{"formula": "SrScSb", "sg": "I4/mmm", "xc": "SG4", "volume [Å³ per atom]": 29}